First-principles data

Formula	Space group	Case	Method	Remark	Electron effective mass [m_e]
TeAsI	P21/m	-1.2% equibiaxial strain in (100)	HLE16	-	0.47
PbGeBr4	C2/m	-	HSE06	-	0.39
Hg3AsCl3	Pm	-	LDA	-	0.09
PtS	P42/mmc	-0.75% equibiaxial strain in (001)	rSCAN	-	1.08
In3Al3P2As4	P3m1	+0.75% equibiaxial strain in (0001)	PBEsol	-	0.06
BaSrCa2S8	P422	-	PBEsol+D3(BJ)	doubtful	0.54
KSbN2	Fd-3m	-	r2SCAN+rVV10	-	0.16
SrLa2Nb2O9	I4/mmm	-	rMS-RPBEl	-	0.43
C12H30I4N2	C2/m	under 3 GPa pressure	WC	-	1.23
C17H10N5O8Te4	P-1	-	HSE06+D3(BJ)	doubtful: the cell isn't fully relaxed	2.88
KO	Cmce	-	PBEsol	-	0.97
POCl3	Pmn21	-	r2SCAN+D3(BJ)	-	1.56
Ba2TiO3F2	P4/nmm	-	HSE06	-	0.87
Sn2GeZnO4	Pm	-	LDA	doubtful: the gap is so narrow that the bands may be inverted	0.35
Ba2TlNbO6	R-3	uniaxial [0001] strain of +1.6%, laterally clamped	PBEsol	-	0.36
RbHgTlCl6	P312	using the CsHgTlCl6 cell parameters	r2SCAN+SOC	-	0.93